| formula | case | theory | remark | frozen-atom removal energy (to take neutral HfF4 far away with every atom frozen) [eV] |
|---|---|---|---|---|
| reconstructed clean monoclinic HfO2(001) in which each replaced O then gave way to 2 F, at 5.7 per nm² | recoil ejection of HfF4 from the surface, kick along the outward normal to the group HfF4 as a whole with ligands that it shared with its neighbours, which has 3 Hf-O and 3 F-Hf bonds to the surface and whose Hf lies 1.69 Å below the highest atom, 1.06 nm² cell at 0 K | r2SCAN | not checked against measurements | 10.67 |